Within PBE0-D3(BJ)/SMD//B3LYP-D4, the aqueous cleavage of the Si-N bond of Si(NH2)2(OH)-NHSiH3 (a cluster model of silicon nitride) by HF (2 further explicit waters, etchant at 1 mol/L, associative path) (remark: this method missed its lab check) is found to have a reactant-complex free energy at 25 °C, referenced to the free reactants of -10.0 kJ/mol, a first transition-state free energy referenced to the reactants at infinite separation (silicon–oxygen bond formation, 25 °C) of 15.8 kJ/mol, a ΔG of the first intermediate (adduct) vs. separated reactants at 25 °C of -1.4 kJ/mol, a ΔG(IM2) relative to isolated reactants (adduct, T = 25 °C) of -13.3 kJ/mol, a free energy of adduct intermediate IM3 with respect to the isolated reactants at 25 °C of -37.4 kJ/mol and a free energy ΔG at 25 °C of transition state 4 (formation of the Si-F bond) relative to the free reactants of 5.4 kJ/mol. Within r2SCAN meta-GGA, the Ti-F pair (Ti on Mo's site and F off-centre on a vacant Mo site) in Mo (Im-3m) (108-site supercell, 3.79 Å apart, on lattice sites 4.46 Å apart, sharing 2 host neighbours, F beside 5 Mo) (remark: this method missed its lab check on indium's pairs in Cu and Ag; may include binding to the vacancy beside F) is found to have an E_bind (> 0 attractive, < 0 repulsive) of -0.010 eV. gaseous AlCl2(OMe) (name: dichloro(methoxo)aluminium) was studied in binary-encounter-Bethe (BEB) theory on Hartree-Fock orbitals with an ωB97M-V threshold (remark: not checked against measurements), where its total electron-impact ionization cross section at 12 eV equals 0.0737 Å² and its total electron-impact ionization cross section at 15 eV equals 1.12 Å². Within RPBE, H segregated at the Σ9 (114)[1-10] symmetric tilt grain boundary in fcc Cu (one impurity atom per 1.08 nm²) (remark: the same calculation in r2SCAN missed its lab check) is found to have a lowest segregation energy, referenced to an interstitial site in bulk Cu (negative values favour segregation) of -0.08 eV.